DFT results

[DFT-r2SCAN] tetragonal Au₄O₃ [I4₁/amd]: mean atomic volume = 16 Å³ per atom